DFT results

We ran r²SCAN+D4 on a neutral N interstitial in Ga4NPAs2 (P-4m2) (32-atom cell) and found that its net spin moment of the cell is 1 μB and its largest spin moment on one atom is 0.233 μB.

We ran GGA-PBEsol on a (110) slab of strontium gallium antimonide (SrGaSb) (Pnma, No. 62) (8.3 Å slab) and found that its surface energy is 0.61 J/m².

We ran r²SCAN on a (11-20) slab of lanthanum chromium arsenide (LaCrAs<sub>2</sub>) (R-3m, No. 166) (8.0 Å slab) and found that its surface energy is 1.12 J/m².

We ran r²SCAN+D3(BJ)-ATM on Mg15BiTe16 (I-43m) and found that its calculated widest gap near the Fermi level is 1.941 eV and its calculated gap between filled and empty levels is 0.000 eV.

We ran GGA-PBEsol on Ba<sub>3</sub>Se<sub>2</sub>Po (P-3m1, No. 164) and found that its elastic constant C13 is 27.06 GPa, its elastic constant C33 is 53.42 GPa, its elastic constant C44 is 28.93 GPa, its Poisson's ratio (Hill average) is 0.263, its longitudinal speed of sound in a polycrystal is 3.324 km/s and its transverse speed of sound in a polycrystal is 1.885 km/s.

When the (100) surface of Hg5SeTe4 (I-4) (20.3 Å film) is calculated with HSE06, the ionization energy is 5.43 eV.

We ran PET-OMat-S (machine-learned potential) on hafnium substituting for tungsten in intermetallic VWCr<sub>2</sub> (P4/mmm, No. 123) (1 out of 8) and found that its substitution energy is 0.89 eV.

When a (110) slab of intermetallic TiNb<sub>2</sub>Cu (P4mm, No. 99) (6.9 Å slab) is calculated with GGA-PBEsol, the density of states within about 0.2 eV of the Fermi level is 1.080 states/eV per atom.

When Ag<sub>2</sub>BeSiTe<sub>4</sub> (I-4, No. 82) is calculated with HLE17, the calculated band gap is 1.49 eV.

We ran GGA-PBEsol on intermetallic FeCo<sub>3</sub> (Pm-3m, No. 221) and found that its volume is 10.6 Å³ per atom.

When LuLi2Ag3 (P-3m1) is calculated with SOGGA, the formation energy is -0.14 eV per atom.

When a (001) slab of lithium oxide (Li<sub>2</sub>O) (P4<sub>2</sub>/mnm, No. 136) (13.8 Å slab) is calculated with r²SCAN, the calculated band gap is 3.62 eV. When bulk Li2O (Fm-3m) is measured, the band gap is 8.0 eV (single crystal).

We ran r²SCAN+rVV10 on V substituting for Bi in rhombohedral Bi2Se3 (R-3m) (1 in 14) and found that its substitution energy is -0.69 eV.

When K2CdSnS4 (C2) is calculated with MACE-MPA-0 (machine-learned potential) (remark: without LO-TO splitting), the highest zone-center phonon is 327 cm⁻¹.

When Cu<sub>4</sub>C<sub>4</sub>N<sub>4</sub>SeS<sub>3</sub> (Cm, No. 8) is calculated with HSE06, the mean distance from S to its nearest neighbour is 1.657 Å and the mean distance from Se to its nearest neighbour is 1.815 Å.

When Sc<sub>6</sub>Sb<sub>3</sub>AsSe<sub>2</sub> (C2/m, No. 12) is calculated with r²SCAN+D3(BJ), the volume is 22.4 Å³ per atom.

When palladium substituting for iron in rhombohedral FeBiO<sub>3</sub> (R3c, No. 161) (1 out of 6) is calculated with HSE06 (remark: doubtful), the calculated widest gap near the Fermi level is 1.274 eV.

When a film with its surfaces parallel to the (010) planes of bismuth antimonide (Bi<sub>5</sub>Sb<sub>7</sub>) (film thickness ca. 13 Å, Miller–Bravais indices {11-20} in the underlying hexagonal lattice) is calculated with r²SCAN, the ionization energy is 4.45 eV.

When SrBa<sub>3</sub>S<sub>2</sub>H<sub>4</sub> (Cm, No. 8) is calculated with PET-MAD-S 1.6 (machine-learned potential), the formation energy is -1.36 eV per atom.

We ran LDA on a (101) slab of intermetallic Sc<sub>5</sub>RhIn<sub>4</sub> (P4/mmm, No. 123) (12.5 Å slab) (remark: doubtful) and found that its spin polarisation near the Fermi level is 1.51 %.

We ran LDA on tin substituting for tungsten (site 1 of 2) in tantalum tungsten nitride (Ta<sub>3</sub>W<sub>4</sub>N<sub>7</sub>) (P-6m2, No. 187) (25% Sn substitution) and found that its density of states within about 0.4 eV of the Fermi level is 0.306 states/eV per atom.

When a (110) slab of intermetallic Pt<sub>4</sub>Pd<sub>4</sub>Zn (I4/mmm, No. 139) (11.6 Å slab) is calculated with LDA, the density of states within about 0.2 eV of the Fermi level is 1.245 states/eV per atom.

When zinc aluminum selenide (ZnAl<sub>2</sub>Se<sub>4</sub>) (I-42m, No. 121) is calculated with HSE06, the lattice constant a is 5.443 Å, the lattice constant c is 11.37 Å, the density is 4.291 g/cm³, the mean distance to the nearest neighbour is 2.415 Å and the shortest distance between two atoms is 2.406 Å. Measurements on ZnAl2Se4 (I-4) find a density of 4.37 g/cm³ (direct experimental density, not x-ray).

We ran r²SCAN on titanium substituting for tantalum in tantalum manganese germanide (Ta<sub>2</sub>Mn<sub>3</sub>Ge) (R-3m, No. 166) (1 out of 8) (remark: doubtful) and found that its lattice constant a is 4.926 Å, its lattice constant c is 11.96 Å, its mean distance from the doped site to its 16 nearest neighbours is 2.910 Å and its change in volume per atom is 0.443 %.